zirconium trisulfide (P21/m); r2SCAN+rVV10; net moment 0.00 μB/atom
intermetallic Hf2CoIn (Fm-3m); r2SCAN; net moment 0.00 μB/atom
NaAgCdSe2 (P2/m); r2SCAN; net moment 0.00 μB/atom
CdZn3Se4 (P-43m); r2SCAN+rVV10; net moment 0.00 μB/atom
Ag2HgGeSe2S2 (C2); r2SCAN; net moment 0.00 μB/atom
bismuth magnesium vanadium oxide (BiMgVO5) (P21/c); r2SCAN+U; net moment 0.00 μB/atom
barium gold oxide (BaAuO2) (C2/m); r2SCAN; net moment 0.00 μB/atom
zinc molybdenum oxide (Zn2Mo3O8) (P63mc); r2SCAN+U; net moment 0.00 μB/atom
rhombohedral perovskite barium cerate; r2SCAN; net moment 0.00 μB/atom
β-barium tetraborate; r2SCAN; net moment 0.00 μB/atom
actinium boride (AcB6) (Pm-3m); r2SCAN; net moment 0.00 μB/atom
Li4B2O5 (Pca21); r2SCAN+rVV10; net moment 0.00 μB/atom
intermetallic Y3Cu9Al2 (Immm); r2SCAN; net moment 0.00 μB/atom
niobium digermanide (P6222); r2SCAN; net moment 0.00 μB/atom
Hf3C2O (C2/m); r2SCAN; net moment 0.00 μB/atom
barium copper nitride (BaCuN) (C2/c); r2SCAN; net moment 0.00 μB/atom